Relaxed structures from a DFT study of the gas-phase protolysis WO2(OH)Cl + H2O → WO2(OH)2 + HCl

They can include metastable forms and fragments. Learned potentials proposed many of the starting structures.

A free molecule (1 Cl, 1 H, 3 O and 1 W atoms, singlet), relaxed in ωB97X-D3(BJ):
6
pbc="F F F"
W 0.355 0.204 -0.07
Cl -0.202 2.4 -0.041
O -0.971 -0.847 0.738
H -1.578 -1.44 0.281
O 1.811 -0.024 0.765
O 0.584 -0.293 -1.673

The reactants' complex (1 Cl, 3 H, 4 O and 1 W atoms, singlet), relaxed in ωB97X-D3(BJ):
9
pbc="F F F"
W 0.695 -0.188 -0.518
Cl 0.179 1.755 -1.655
O -0.583 -1.38 0.276
H -0.605 -2.287 -0.049
O 2.051 0.026 0.473
O 1.231 -1.16 -1.799
O -0.618 1.007 1.085
H -1.307 0.409 1.409
H -1.042 1.819 0.777
